{"formula": "Ruddlesden-Popper Sr5Ti4O13 with 2 Al on Ti sites and 1 O vacancy per 2 formula units", "case": "most stable arrangement identified, C2 cell fully relaxed at 0 GPa", "xc": "r2SCAN+rVV10", "remark": "not checked against measurements", "fraction of O character at the top of the valence band": 0.98, "CBM Ti fraction": 0.95}
{"formula": "Ba-substituted perovskite SrTiO3 (4 Ba on Sr sites per 8 formula units)", "case": "one quasi-random cell, (110) film at -2% biaxial strain, space group Ama2", "xc": "r2SCAN+rVV10", "remark": "not checked against measurements; for one orientation of the dopants", "fraction of O character at the top of the valence band": 0.99, "CBM Ti fraction": 0.93}
{"formula": "MgO:Cd (rock salt, 8 Cd_Mg in 16 f.u.)", "case": "space group P1, single quasi-random configuration, relaxed stress-free cell", "xc": "r2SCAN+rVV10", "remark": "not checked against measurements", "fraction of O character at the top of the valence band": 0.72, "fraction of Cd character at the top of the valence band": 0.28, "CBM Cd fraction": 0.47, "CBM O fraction": 0.43, "CBM Mg fraction": 0.10}
{"formula": "RP-phase Sr5Ti4O13 co-doped with 1 La and 1 Na at the Sr site per 2 f.u.", "case": "most stable arrangement identified, P1 cell fully relaxed at 0 GPa", "xc": "r2SCAN+rVV10", "remark": "not checked against measurements", "fraction of O character at the top of the valence band": 0.98, "CBM Ti fraction": 0.95}
{"formula": "rutile TiO2 with 3 B for Ti and 1 interstitial B in 12 formula units", "case": "lowest arrangement found, stress-free, space group P1", "xc": "r2SCAN+rVV10", "remark": "not checked against measurements; the rutile cell is partly reconstructed; the rutile cell can't hold a distortion that may lower it", "fraction of O character at the top of the valence band": 0.97, "CBM Ti fraction": 0.94, "CBM O fraction": 0.06}
{"formula": "perovskite-type SrTiO3 in which barium replaces 2 of the strontium atoms and hafnium replaces 2 of the titanium atoms in 8 formula units", "case": "one SQS realization, σ = 0, space group Cc", "xc": "r2SCAN+rVV10", "remark": "not checked against measurements", "fraction of O character at the top of the valence band": 0.98, "CBM Ti fraction": 0.88, "CBM O fraction": 0.09}
{"formula": "perovskite BaZrO3 with 2 La substituting for Ba and 1 Ba vacancy per 8 formula units", "case": "lowest in energy of the configurations tested, no applied stress, space group Pm", "xc": "r2SCAN+rVV10", "remark": "not checked against measurements", "fraction of O character at the top of the valence band": 0.97, "CBM Zr fraction": 0.82, "CBM O fraction": 0.09, "CBM Ba fraction": 0.05, "CBM La fraction": 0.05}
{"formula": "a (100) superlattice of anatase TiO2 and HfO2", "case": "2 and 2 cation planes in turn, stress-free, space group Pmna", "xc": "r2SCAN+rVV10", "remark": "not checked against measurements; functionals give different space groups", "fraction of O character at the top of the valence band": 0.97, "CBM Ti fraction": 0.84, "CBM Hf fraction": 0.10, "CBM O fraction": 0.07}
{"formula": "Gd/F co-substituted anatase TiO2 with 1 Gd on the Ti sublattice and 1 F on the O sublattice per 16 f.u.", "case": "lowest in energy of the configurations tested, no applied stress, space group Pm", "xc": "r2SCAN+rVV10", "remark": "not checked against measurements; functionals give different space groups; 4f levels left out", "fraction of O character at the top of the valence band": 0.96, "CBM Ti fraction": 0.97}
{"formula": "MgO:Cd (rock salt, 2 Cd_Mg in 16 f.u.)", "case": "one quasi-random cell, stress-free, space group Fmmm", "xc": "r2SCAN+rVV10", "remark": "not checked against measurements", "fraction of O character at the top of the valence band": 0.84, "fraction of Cd character at the top of the valence band": 0.13, "CBM O fraction": 0.48, "CBM Cd fraction": 0.26, "CBM Mg fraction": 0.25}
{"formula": "perovskite CaTiO3 with 2 In for Ti and 1 O vacancy in 8 formula units", "case": "lowest arrangement found, stress-free, space group P1", "xc": "r2SCAN+rVV10", "remark": "not checked against measurements", "fraction of O character at the top of the valence band": 0.90, "fraction of In character at the top of the valence band": 0.06, "CBM Ti fraction": 0.90, "CBM O fraction": 0.06}
{"formula": "Ga-doped, O-deficient anatase TiO2 (2 Ga_Ti + 1 V_O in 24 f.u.)", "case": "lowest in energy of the configurations tested, no applied stress, space group Pm", "xc": "r2SCAN+rVV10", "remark": "not checked against measurements", "fraction of O character at the top of the valence band": 0.97, "CBM Ti fraction": 0.97}
{"formula": "anatase TiO2 with 2 Y for Ti and 1 Mo for Ti in 16 formula units", "case": "lowest arrangement found, stress-free, space group P1", "xc": "r2SCAN+rVV10", "remark": "not checked against measurements", "fraction of O character at the top of the valence band": 0.95, "CBM Mo fraction": 0.41, "CBM Ti fraction": 0.40, "CBM O fraction": 0.16}
{"formula": "perovskite CaTiO3 with 4 K for Ca and 4 Ta for Ti per 8 formula units", "case": "space group P1, single quasi-random configuration, relaxed stress-free cell", "xc": "r2SCAN+rVV10", "remark": "not checked against measurements", "fraction of O character at the top of the valence band": 0.98, "CBM Ti fraction": 0.56, "CBM Ta fraction": 0.37}